Sc$_{3}$Co$_{2}$Ga (P4/mmm, No. 123), neutral $\mathrm{Sc_{Ga}}$, supercell size: 24 atoms, reference: pure elements by SevenNet-0 (machine-learned potential) → formation enthalpy 0.85 eV
Mg$_{8}$Pd$_{2}$Sn$_{3}$(100) slab (Cmmm, No. 65), 8.7 Å slab by hybrid DFT (HSE06) → work function φ 3.98 eV